Relaxed structures from a DFT study of an Al vacancy near the interface of SiO2 on the polar faces of Al0.25Ga0.75N

They can include metastable forms and reference structures, such as a clean host or a free molecule. Learned potentials proposed many of the starting structures, and made any amorphous part.

A periodic cell (Al19Ga59H6N75O73Si33, charge -1), relaxed in r2SCAN:
265
Lattice="11.4786 0 0 -0.4415 11.4701 0 0.8757 -0.6175 24.9292" pbc="T T T"
N 8.428 7.238 0.501
N 2.252 8.89 0.504
N 9.331 4.218 0.682
N 6.183 4.956 0.737
N 3.226 5.763 0.712
N 0.084 6.494 0.709
N 4.551 11.097 0.664
N 5.338 7.993 0.757
N 10.665 9.611 0.828
N 7.719 10.38 0.82
N 1.8 0.477 0.863
N 10.304 1.185 0.924
N 7.156 1.979 0.874
N 0.968 3.447 0.853
N 4.08 2.78 0.959
Ga 6.756 0.151 1.338
Ga 3.67 0.934 1.283
Ga 11.082 4.748 1.344
Ga 7.957 5.474 1.277
Ga 1.855 7.063 1.262
Ga 10.209 7.758 1.257
Al 0.96 10.122 1.25
Ga 8.949 2.454 1.406
Ga 7.143 8.565 1.4
Ga 4.055 9.331 1.411
Al 9.404 10.904 1.444
Al 0.519 1.713 1.461
Ga 5.854 3.258 1.538
Ga 2.722 4.044 1.452
Al 4.952 6.223 1.46
N 1.887 7.034 3.238
N 10.221 7.743 3.239
N 0.948 10.059 3.16
N 6.757 0.169 3.286
N 3.623 1.001 3.252
N 0.554 1.695 3.323
N 11.095 4.724 3.292
N 7.97 5.496 3.272
N 4.89 6.075 3.257
N 7.235 8.579 3.257
N 9.374 10.874 3.316
N 8.932 2.466 3.355
N 2.699 4.052 3.385
N 5.875 3.25 3.455
N 3.892 9.44 3.468
Ga 1.881 0.376 3.836
Al 2.17 8.796 3.791
Ga 10.662 9.542 3.842
Ga 4.527 11.242 3.806
Ga 10.264 1.172 3.924
Ga 4.058 2.767 3.935
Ga 0.957 3.477 3.945
Ga 9.318 4.271 3.931
Al 6.222 5.075 3.941
Al 3.238 5.807 3.901
Ga 0.094 6.509 3.865
Ga 8.398 7.293 3.907
Ga 7.586 10.281 3.906
Ga 7.176 1.936 3.965
Al 4.041 9.324 5.494
N 2.255 8.737 5.713
N 1.896 0.362 5.796
N 3.194 5.793 5.834
N 10.702 9.531 5.806
N 4.568 11.11 5.793
N 10.274 1.137 5.871
N 7.159 1.887 5.914
N 4.075 2.694 5.894
N 0.948 3.467 5.889
N 9.384 4.253 5.896
N 6.246 5.081 5.878
N 0.115 6.463 5.859
N 8.399 7.299 5.905
N 7.565 10.324 5.893
Al 6.73 0.117 6.44
Ga 3.663 0.868 6.421
Ga 0.58 1.64 6.447
Al 1.868 6.992 6.383
Ga 10.23 7.76 6.444
Ga 0.999 10.048 6.392
Ga 9.381 10.801 6.433
Ga 8.947 2.428 6.458
Ga 5.861 3.238 6.478
Ga 2.739 3.986 6.45
Al 11.134 4.71 6.458
Ga 8.023 5.501 6.548
Ga 4.903 6.293 6.649
Ga 7.108 8.586 6.645
N 5.037 8.362 6.754
N 4.414 8.97 8.184
N 6.815 0.068 8.349
N 1.953 6.893 8.3
N 3.706 0.815 8.402
N 0.666 1.546 8.399
N 8.991 2.363 8.386
N 5.883 3.181 8.45
N 2.817 3.869 8.399
N 11.19 4.639 8.352
N 10.306 7.74 8.405
N 1.123 10.039 8.363
N 9.473 10.744 8.384
N 8.049 5.415 8.517
N 5.085 6.137 8.62
N 7.228 8.44 8.59
Ga 2.477 8.686 8.738
Al 4.14 2.628 8.919
Ga 0.139 6.434 8.927
Ga 4.635 10.946 8.866
Al 1.971 0.317 8.977
Ga 10.328 1.081 8.958
Ga 7.225 1.871 9.012
Ga 1.04 3.355 9.033
Ga 9.43 4.137 9.035
Ga 10.819 9.5 9.038
Ga 7.712 10.258 9.034
Ga 3.289 5.612 9.066
Al 6.354 4.87 9.184
Ga 8.585 7.19 9.155
Al 5.55 7.865 9.24
N 2.462 8.658 10.709
N 4.118 2.663 10.772
N 1.994 0.328 10.935
N 10.329 1.084 10.869
N 0.202 6.459 10.86
N 4.577 10.928 10.904
N 7.286 1.86 10.966
N 1.02 3.262 10.989
N 9.469 4.064 10.953
N 10.875 9.529 11.047
N 7.746 10.25 10.951
N 6.355 4.864 11.144
N 3.227 5.667 11.058
Al 1.93 6.935 11.113
N 8.597 7.188 11.099
N 5.404 8.011 11.189
Ga 3.807 0.894 11.316
Ga 6.822 0.062 11.501
Al 0.574 1.49 11.549
Ga 11.238 4.641 11.526
Ga 1.235 9.977 11.469
Ga 9.491 10.795 11.522
Al 9.049 2.324 11.556
Ga 5.854 3.018 11.61
Al 3.995 9.266 11.619
Ga 2.775 3.825 11.671
Ga 8.199 5.354 11.703
Ga 7.284 8.493 11.721
Ga 5.01 6.144 11.833
Ga 10.392 7.699 11.758
O 2.714 9.619 13.048
O 5.183 2.007 13.071
O 11.725 0.89 13.164
H 2.834 3.698 13.187
O 6.914 -0.16 13.273
O 9.335 2.096 13.253
O 11.418 5.124 13.264
H 10.635 7.856 13.264
O 8.725 5.219 13.422
O 7.569 8.861 13.492
O 5.033 6.006 13.659
O 9.083 11.011 13.778
Si 10.318 1.041 13.965
Si 7.504 10.365 14.052
Si 10.126 5.217 14.21
Si 5.283 2.303 14.667
O 3.379 7.711 14.688
Si 3.02 9.271 14.668
O 6.441 3.455 14.815
O 4.331 10.16 14.905
Si 4.195 6.34 14.994
O 3.802 2.728 15.175
O 10.217 3.985 15.246
O 3.022 5.234 15.244
O 10.142 6.537 15.189
O 10.678 1.436 15.492
O 5.706 1.056 15.597
O 6.899 10.434 15.565
O 1.213 3.205 15.692
Si 2.738 3.748 15.832
O 1.862 9.515 15.776
O 7.803 5.59 15.935
Si 5.374 10.943 15.865
Si 11.125 2.924 16.021
Si 7.181 4.077 16.117
Si 8.997 6.672 16.306
O 5.1 6.542 16.362
O 8.661 8.267 16.513
O 10.921 9.678 16.654
O 8.203 3.003 16.763
O 5.994 4.251 17.216
Si 0.972 9.399 17.15
O 3.018 3.814 17.4
Si 9.474 9.402 17.356
O 4.884 10.585 17.357
O 10.689 3.027 17.591
O 8.605 10.751 17.632
Si 5.637 5.752 17.71
O 9.52 6.204 17.767
O 1.064 7.953 17.924
Si 9.133 2.961 18.101
O 1.468 10.552 18.2
O 6.966 6.283 18.522
Si 3.149 4.639 18.762
O 4.423 5.649 18.76
Si 5.369 -0.424 18.911
O 8.924 1.587 18.904
Si 8.484 5.792 18.948
O 9.863 8.907 18.851
Si 8.478 0.045 18.973
O 1.846 5.575 18.962
O 4.489 0.93 19.106
O 8.655 4.177 19.077
O 6.9 -0.031 19.166
Si 1.385 7.09 19.294
Si 1.683 -0.349 19.723
O 3.38 3.46 19.825
O 4.443 9.771 19.805
O 2.088 1.204 19.915
O 2.612 7.848 20.018
Si 3.569 1.878 20.074
O 11.176 10.9 20.102
Si 9.961 9.847 20.181
O 8.935 6.515 20.31
O 11.594 6.883 20.302
O 8.647 10.767 20.276
Si 3.26 9.148 20.737
O 2.121 10.298 20.796
Si 10.208 7.142 21.102
O 10.108 8.744 21.326
O 4.295 1.901 21.506
O 5.722 -0.234 22.134
O 3.621 8.711 22.257
Si 5.202 1.197 22.623
O 10.069 6.506 22.61
O 5.301 4.26 23.211
O 6.101 8.682 23.202
O 8.722 4.15 23.347
O 11.431 4.321 23.276
O 2.702 4.751 23.325
O 1.549 7.354 23.259
O 6.389 2 23.375
O 10.148 1.975 23.375
O 1.49 0.9 23.458
O 7.336 6.324 23.457
O 8.698 8.399 23.52
O 8.119 -0.502 23.576
O 4.609 6.675 23.571
Si 2.699 8.411 23.588
Ga 5.939 10.405 23.595
O 10.258 10.423 23.571
Ga 6.963 3.794 23.747
Ga 1.14 5.615 23.696
Si 8.898 6.82 23.71
O 1.991 9.897 23.693
O 4.073 0.717 23.764
Si 10.145 3.521 23.793
Ga 11.222 0.648 23.88
Si 4.148 5.127 23.855
Si 6.079 7.296 23.917
Si 2.658 -0.008 24.037
Si 8.796 9.919 23.991
H 11.461 9.066 24.736
H 7.988 1.352 24.778
H 1.882 2.828 24.758
H 5.063 2.241 24.878

A periodic cell (Al19Ga59H6N75O73Si33, net moment 1 μB), relaxed in r2SCAN:
265
Lattice="11.4786 0 0 -0.4415 11.4701 0 0.8757 -0.6175 24.9292" pbc="T T T"
N 2.296 8.81 0.329
N 8.512 7.2 0.488
N 4.635 11.122 0.528
N 9.404 4.165 0.681
N 6.25 4.93 0.726
N 3.294 5.739 0.706
N 0.159 6.457 0.701
N 5.396 7.976 0.719
N 1.913 0.467 0.818
N 1.044 3.412 0.847
N 7.8 10.35 0.826
N 10.391 1.147 0.927
N 7.23 1.924 0.868
N 4.154 2.758 0.922
N 10.822 9.589 0.921
Ga 4.041 9.358 1.077
Ga 8.031 5.426 1.247
Ga 1.928 7.029 1.243
Ga 10.299 7.722 1.236
Al 1.167 10.1 1.157
Ga 6.8 0.096 1.323
Ga 3.776 0.92 1.273
Ga 11.154 4.704 1.331
Al 0.612 1.669 1.442
Ga 9.021 2.399 1.402
Ga 2.797 4.009 1.436
Al 5.015 6.201 1.442
Ga 7.211 8.533 1.362
Al 9.501 10.87 1.43
Ga 5.927 3.217 1.506
N 3.437 9.679 2.973
N 1.781 10.059 3.006
N 8.044 5.428 3.243
N 10.311 7.667 3.226
N 7.345 8.534 3.228
N 6.736 0.065 3.284
N 3.767 1.014 3.258
N 0.646 1.61 3.311
N 11.161 4.656 3.286
N 4.952 6.029 3.256
N 1.96 6.944 3.255
N 9.455 10.827 3.313
N 8.985 2.379 3.354
N 5.958 3.202 3.419
N 2.77 3.988 3.37
Ga 2.057 0.402 3.851
Ga 10.349 1.129 3.94
Ga 4.156 2.746 3.946
Ga 1.032 3.414 3.946
Ga 9.38 4.193 3.925
Al 6.303 5.001 3.917
Al 3.298 5.713 3.913
Ga 0.173 6.423 3.893
Ga 8.442 7.191 3.894
Ga 7.59 10.244 3.914
Ga 4.507 11.114 3.884
Ga 7.211 1.857 3.961
Al 2.38 8.569 3.984
Ga 10.422 9.379 3.971
N 1.95 0.32 5.8
N 6.341 4.948 5.834
N 3.226 5.727 5.837
N 2.398 8.691 5.849
N 10.766 9.487 5.828
N 10.329 1.099 5.876
N 7.195 1.811 5.906
N 4.124 2.649 5.897
N 0.994 3.417 5.886
N 9.444 4.193 5.882
N 0.195 6.419 5.873
N 8.543 7.22 5.863
N 7.628 10.301 5.883
N 4.583 10.993 5.855
N 5.42 8.002 6.102
Ga 1.059 10.026 6.448
Al 6.76 0.066 6.481
Ga 3.705 0.845 6.479
Ga 0.625 1.602 6.477
Ga 8.98 2.381 6.462
Ga 5.912 3.168 6.495
Ga 2.777 3.937 6.47
Al 11.182 4.663 6.468
Ga 8.082 5.441 6.532
Ga 5.007 6.175 6.516
Al 1.93 6.927 6.472
Ga 10.313 7.689 6.493
Ga 7.227 8.494 6.507
Al 4.113 9.275 6.482
Ga 9.416 10.792 6.475
N 6.758 0.086 8.383
N 3.674 0.87 8.435
N 0.657 1.554 8.422
N 8.981 2.363 8.385
N 2.809 3.897 8.41
N 11.186 4.645 8.355
N 1.931 6.936 8.361
N 10.287 7.751 8.431
N 4.167 9.229 8.394
N 1.067 10.077 8.413
N 9.444 10.75 8.402
N 5.873 3.206 8.457
N 8.043 5.425 8.49
N 5.06 6.212 8.534
N 7.151 8.466 8.489
Ga 2.372 8.739 8.939
Ga 10.316 1.088 8.988
Ga 7.212 1.889 9.033
Al 4.122 2.66 8.951
Ga 9.419 4.143 9.036
Ga 0.12 6.435 8.972
Ga 7.659 10.269 9.019
Ga 4.563 11.037 9.048
Al 1.963 0.35 9.058
Ga 1.035 3.368 9.053
Ga 3.278 5.656 9.063
Ga 8.521 7.218 9.128
Al 5.426 7.986 9.15
Ga 10.784 9.521 9.093
Al 6.327 4.927 9.154
N 4.091 2.71 10.789
N 10.307 1.101 10.891
N 9.438 4.083 10.948
N 0.154 6.469 10.892
N 2.36 8.668 10.871
N 7.699 10.277 10.936
N 1.997 0.371 11.007
N 7.261 1.897 10.985
N 0.995 3.288 10.999
N 3.203 5.7 11.048
N 4.537 11.011 11.034
N 6.322 4.912 11.116
N 8.542 7.227 11.067
N 10.835 9.563 11.091
Al 1.877 6.934 11.212
N 5.346 8.064 11.151
Ga 6.799 0.099 11.538
Ga 3.807 0.988 11.527
Ga 11.201 4.65 11.543
Al 0.555 1.519 11.576
Al 9.026 2.349 11.572
Ga 5.825 3.064 11.591
Ga 1.186 10.038 11.608
Ga 9.44 10.815 11.554
Ga 2.751 3.868 11.673
Ga 8.166 5.389 11.679
Ga 7.219 8.523 11.698
Al 3.947 9.32 11.662
Ga 4.98 6.199 11.812
Ga 10.335 7.724 11.765
O 5.076 1.96 13.041
O 2.654 9.756 13.108
O 11.72 0.924 13.192
H 2.797 3.741 13.189
O 6.955 -0.074 13.307
O 9.318 2.109 13.264
O 11.401 5.123 13.279
H 10.546 7.851 13.277
O 8.705 5.246 13.392
O 7.527 8.897 13.466
O 4.993 6.035 13.638
O 9.094 11.014 13.759
Si 10.304 1.059 13.977
Si 7.506 10.39 14.055
Si 10.094 5.226 14.204
O 3.267 7.7 14.604
Si 5.211 2.269 14.651
Si 2.996 9.283 14.679
O 6.386 3.413 14.767
O 4.389 10.052 14.885
Si 4.133 6.361 14.962
O 3.736 2.713 15.147
O 10.153 3.986 15.232
O 2.99 5.23 15.234
O 10.107 6.542 15.186
O 10.635 1.444 15.51
O 5.623 1.015 15.57
O 6.914 10.454 15.572
O 1.155 3.228 15.684
Si 2.689 3.747 15.817
O 1.885 9.556 15.818
Si 5.369 10.909 15.849
O 7.751 5.595 15.889
Si 11.07 2.943 16.023
Si 7.119 4.081 16.064
O 5.029 6.599 16.333
Si 8.948 6.671 16.289
O 8.637 8.271 16.507
O 10.911 9.675 16.625
O 8.129 3.017 16.745
O 5.912 4.283 17.133
Si 0.953 9.404 17.154
Si 9.468 9.405 17.337
O 4.859 10.553 17.33
O 2.979 3.785 17.383
O 10.621 3.06 17.587
O 8.608 10.757 17.615
Si 5.574 5.777 17.661
O 9.458 6.188 17.749
O 1.043 7.936 17.883
Si 9.062 2.974 18.083
O 1.42 10.541 18.233
O 6.906 6.289 18.486
Si 3.113 4.62 18.738
O 4.37 5.649 18.721
O 9.878 8.923 18.834
Si 5.352 -0.445 18.877
Si 8.459 0.045 18.947
O 8.872 1.595 18.88
O 1.801 5.545 18.938
Si 8.416 5.791 18.928
O 6.881 -0.055 19.129
O 4.466 0.906 19.065
O 8.57 4.177 19.069
Si 1.355 7.068 19.246
Si 1.669 -0.361 19.758
O 3.366 3.447 19.805
O 4.43 9.746 19.768
O 2.1 1.183 19.966
O 2.588 7.82 19.967
Si 3.583 1.867 20.054
O 11.557 6.89 20.248
Si 9.943 9.851 20.174
O 11.168 10.898 20.169
O 8.886 6.516 20.288
O 8.632 10.775 20.254
Si 3.249 9.109 20.681
O 2.12 10.262 20.804
Si 10.179 7.135 21.054
O 10.052 8.732 21.312
O 4.385 1.913 21.449
O 5.814 -0.238 22.042
O 3.63 8.646 22.195
Si 5.287 1.185 22.553
O 10.105 6.466 22.558
O 5.334 4.147 23.242
O 1.499 7.338 23.189
O 6.137 8.662 23.189
O 6.494 1.944 23.33
O 11.49 4.278 23.281
O 2.757 4.748 23.322
O 1.557 0.899 23.449
O 10.209 1.917 23.381
O 8.791 4.107 23.359
O 7.413 6.273 23.428
O 8.263 -0.544 23.515
O 4.723 6.597 23.506
O 8.748 8.348 23.546
Si 2.674 8.377 23.49
Ga 6.071 10.419 23.483
O 10.393 10.337 23.649
O 4.15 0.695 23.681
Ga 7.028 3.738 23.725
Ga 1.183 5.593 23.663
Si 8.972 6.766 23.688
O 2.026 9.886 23.669
Si 10.213 3.466 23.789
Si 4.214 5.084 23.841
Ga 11.301 0.6 23.872
Si 6.161 7.254 23.861
Si 2.742 -0.013 23.987
Si 8.899 9.867 23.993
H 8.07 1.288 24.771
H 5.119 2.213 24.839
H 1.952 2.787 24.75
H 11.637 9.068 24.825

A periodic cell (Al19Ga59H6N75O73Si33, net moment 1 μB), relaxed in r2SCAN:
265
Lattice="11.4786 0 0 -0.4415 11.4701 0 0.8757 -0.6175 24.9292" pbc="T T T"
N 2.331 8.788 0.33
N 8.557 7.147 0.45
Ga 4.197 9.285 0.479
N 4.712 11.103 0.573
N 9.454 4.111 0.67
N 6.294 4.832 0.701
N 3.326 5.659 0.678
N 0.219 6.403 0.698
N 5.488 7.818 0.671
N 7.846 10.31 0.81
N 1.963 0.34 0.882
N 10.439 1.088 0.941
N 7.287 1.854 0.886
N 1.089 3.338 0.863
N 10.855 9.523 0.89
N 4.188 2.629 0.995
Ga 8.072 5.37 1.231
Ga 11.206 4.651 1.339
Ga 1.988 6.97 1.259
Ga 10.347 7.667 1.252
Al 1.166 9.993 1.338
Ga 6.869 0.041 1.401
Ga 3.816 0.786 1.393
Ga 9.077 2.354 1.418
Ga 2.843 3.928 1.448
Al 5.052 6.095 1.424
Ga 7.264 8.476 1.359
Al 0.663 1.596 1.477
Ga 5.97 3.139 1.525
Al 9.556 10.809 1.452
N 8.079 5.413 3.22
N 4.972 5.936 3.211
N 10.369 7.67 3.227
N 7.397 8.524 3.201
N 6.856 0.037 3.336
N 0.713 1.569 3.341
N 11.218 4.644 3.288
N 2.048 6.964 3.255
N 1.322 9.875 3.256
N 9.571 10.782 3.321
N 3.85 0.7 3.359
N 9.043 2.369 3.363
N 5.982 3.132 3.435
N 2.821 3.894 3.379
Ga 2.038 0.258 3.93
Ga 10.398 1.095 3.946
Ga 9.422 4.195 3.917
Al 6.331 4.967 3.89
Al 3.327 5.67 3.884
Ga 0.22 6.436 3.88
Ga 8.528 7.209 3.856
Ga 10.867 9.445 3.87
Ga 7.765 10.215 3.898
Ga 7.279 1.841 3.991
Ga 4.189 2.605 3.958
Ga 1.062 3.377 3.959
Al 2.498 8.584 4.098
Ga 4.761 10.944 4.124
N 4.544 8.792 4.431
N 5.185 8.251 5.62
N 6.311 5.024 5.806
N 3.177 5.773 5.803
N 8.482 7.274 5.832
N 10.761 9.522 5.822
N 1.946 0.344 5.872
N 10.33 1.127 5.885
N 7.204 1.872 5.931
N 4.117 2.682 5.899
N 0.986 3.445 5.895
N 9.434 4.235 5.873
N 0.167 6.454 5.866
N 7.621 10.371 5.87
N 2.319 8.751 5.973
N 4.598 11.104 6.043
Ga 4.946 6.297 6.377
Ga 7.133 8.58 6.378
Ga 3.681 0.912 6.542
Ga 0.617 1.633 6.501
Ga 8.994 2.422 6.468
Ga 5.9 3.23 6.492
Ga 2.77 3.975 6.458
Al 11.171 4.702 6.46
Ga 8.064 5.493 6.503
Al 1.883 6.97 6.493
Ga 10.273 7.753 6.455
Ga 0.995 10.061 6.525
Ga 9.428 10.799 6.457
Al 6.788 0.143 6.553
Al 4.013 9.393 6.582
N 11.168 4.687 8.349
N 6.758 0.148 8.435
N 0.639 1.6 8.446
N 8.973 2.41 8.391
N 2.798 3.945 8.399
N 5.038 6.302 8.431
N 1.898 6.974 8.381
N 10.253 7.796 8.41
N 7.081 8.513 8.388
N 4.138 9.28 8.442
N 9.425 10.789 8.399
N 3.65 0.927 8.489
N 5.852 3.261 8.452
N 8.022 5.469 8.461
N 1.036 10.129 8.482
Ga 10.297 1.125 8.995
Ga 7.204 1.955 9.046
Al 4.104 2.715 8.967
Ga 9.401 4.193 9.025
Ga 3.271 5.711 9.03
Ga 0.078 6.479 8.965
Ga 2.336 8.78 8.963
Ga 7.642 10.297 9
Al 1.94 0.402 9.099
Ga 1.02 3.418 9.052
Al 6.299 4.998 9.104
Ga 8.475 7.274 9.07
Al 5.398 8.038 9.144
Ga 10.749 9.557 9.106
Ga 4.551 11.098 9.075
N 4.071 2.763 10.801
N 10.286 1.143 10.901
N 9.416 4.129 10.938
N 0.126 6.513 10.887
N 2.335 8.709 10.891
N 7.676 10.309 10.921
N 1.98 0.419 11.044
N 7.241 1.95 10.996
N 0.98 3.337 10.999
N 3.195 5.749 11.018
N 8.507 7.276 11.022
N 6.295 4.971 11.08
N 5.326 8.104 11.143
N 10.807 9.6 11.104
N 4.518 11.057 11.052
Al 1.854 6.97 11.188
Ga 6.784 0.142 11.533
Ga 11.18 4.695 11.534
Ga 3.796 1.04 11.554
Al 0.536 1.57 11.587
Al 9.007 2.398 11.576
Ga 5.807 3.121 11.579
Ga 8.142 5.44 11.649
Ga 1.159 10.079 11.607
Ga 9.413 10.854 11.551
Ga 2.734 3.926 11.668
Ga 7.198 8.563 11.688
Al 3.927 9.363 11.669
Ga 4.958 6.244 11.805
Ga 10.297 7.762 11.75
O 5.05 1.979 13.034
O 2.665 9.781 13.122
O 11.703 0.994 13.208
H 2.78 3.834 13.188
O 6.948 -0.036 13.303
O 9.288 2.154 13.269
O 11.377 5.148 13.276
H 10.47 7.86 13.268
O 8.678 5.29 13.37
O 7.515 8.933 13.457
O 4.968 6.051 13.634
O 9.084 11.054 13.748
Si 10.28 1.106 13.976
Si 7.499 10.427 14.045
Si 10.064 5.254 14.19
Si 5.183 2.273 14.644
O 3.243 7.703 14.622
Si 2.998 9.291 14.681
O 6.361 3.415 14.767
O 4.407 10.03 14.899
Si 4.12 6.37 14.968
O 3.704 2.714 15.132
O 10.124 4.017 15.227
O 10.08 6.565 15.181
O 2.988 5.236 15.268
O 10.6 1.476 15.516
O 5.586 1.017 15.567
O 6.922 10.491 15.568
O 1.129 3.26 15.692
Si 2.672 3.747 15.824
O 1.883 9.578 15.813
Si 5.37 10.916 15.848
O 7.731 5.596 15.888
Si 11.042 2.976 16.02
Si 7.101 4.08 16.061
O 5.024 6.606 16.338
Si 8.925 6.675 16.288
O 8.612 8.273 16.52
O 10.902 9.663 16.616
O 8.11 3.014 16.742
O 5.9 4.282 17.136
Si 0.947 9.395 17.14
Si 9.46 9.402 17.335
O 4.875 10.553 17.335
O 2.98 3.741 17.391
O 10.599 3.088 17.587
O 8.607 10.758 17.619
Si 5.563 5.776 17.662
O 9.44 6.183 17.745
O 1.049 7.918 17.849
Si 9.043 2.978 18.081
O 1.407 10.522 18.233
O 6.891 6.292 18.494
Si 3.113 4.589 18.738
O 4.361 5.63 18.723
O 9.88 8.923 18.831
Si 5.36 -0.464 18.884
Si 8.46 0.044 18.95
O 8.864 1.596 18.878
O 1.797 5.516 18.921
Si 8.402 5.788 18.926
O 4.469 0.882 19.083
O 8.543 4.175 19.071
O 6.885 -0.068 19.152
Si 1.362 7.047 19.209
Si 1.672 -0.387 19.759
O 3.377 3.424 19.818
O 4.445 9.715 19.767
O 2.601 7.793 19.926
O 2.099 1.158 19.973
Si 3.579 1.841 20.064
O 11.565 6.893 20.212
Si 9.945 9.846 20.173
O 11.175 10.885 20.186
O 8.89 6.509 20.285
O 8.638 10.775 20.256
Si 3.255 9.069 20.665
O 2.131 10.225 20.79
Si 10.196 7.127 21.028
O 10.047 8.719 21.306
O 4.362 1.856 21.475
O 5.794 -0.316 22.029
O 3.621 8.566 22.177
O 10.164 6.461 22.534
Si 5.269 1.114 22.558
O 1.487 7.292 23.202
O 6.525 1.803 23.33
O 5.36 3.998 23.26
O 8.815 3.999 23.335
O 11.507 4.243 23.262
O 2.791 4.702 23.277
O 7.502 6.223 23.285
O 10.273 1.849 23.374
O 4.822 6.463 23.436
O 7.905 10.872 23.436
O 1.619 0.873 23.545
O 8.697 8.313 23.523
Si 2.635 8.358 23.468
O 5.94 8.65 23.532
Ga 6.165 10.483 23.471
O 2.024 9.863 23.604
O 10.451 10.275 23.634
O 4.186 0.614 23.723
Ga 7.068 3.592 23.728
Ga 1.219 5.531 23.671
Si 9.039 6.741 23.662
Si 10.253 3.4 23.78
Si 4.252 4.976 23.819
Si 6.252 7.095 23.826
Ga 11.354 0.54 23.9
Si 8.96 9.82 23.99
Si 2.779 -0.088 24.05
H 8.135 1.21 24.791
H 1.986 2.694 24.767
H 11.693 9.01 24.798
H 5.129 2.017 24.908
